[DFT (PBEsol)] (0 1 0) orthorhombic Al₂NiPd₆ surface (space group Fmmm), 10.3 Å slab: electron work function = 4.9 eV
[r2SCAN+D3(BJ)] trigonal Pt₄SnS₇Se₃ (space group P3m1): lattice parameter a = 3.621 angstrom, cell length c = 26.54 angstrom
[PBEsol+DMFT] L10 PtCo (space group P4/mmm): largest long-lived d-shell local moment in the paramagnetic state = 1.406 μB, largest instantaneous d-electron local moment = 1.848 μB
[HSE06 hybrid DFT] Ag3In2Sn2 (space group C2/m), (110) surface, 9.0 Å film: calculated band-gap energy = 0.0 eV
[r2SCAN meta-GGA] (1 0 0) tetragonal CaSr₈ surface (space group I4/mmm), 12.4 Å slab: average nearest-neighbor distance = 4.186 angstrom, vertical distance between the film's topmost and bottommost nuclei = 10.54 angstrom, min. internuclear distance = 4.138 angstrom
[r2SCAN meta-GGA] hexagonal Ni₂La₂SbP (space group P-6m2), neutral vacant P site, supercell size: 24 atoms: avg. 1NN radial relaxation around the defect (+ outward, − inward) = 0.352 angstrom, largest host-atom relaxation distance = 0.353 angstrom
[HSE06 hybrid DFT] AlBAs2 (space group R3m), neutral As-on-Al antisite (site 2 of 2), 72-atom cell: calculated largest eigenvalue gap in the neighborhood of the Fermi level = 1.061 eV, calculated highest occupied to lowest unoccupied eigenvalue gap = 1.061 eV
[r2SCAN+rVV10] (11-20) hexagonal AlAgCo₂ surface (space group P-6m2), 4.0 Å slab (remark: doubtful: it includes the strain energy of another functional's geometry): specific surface energy = 1.8 J/m2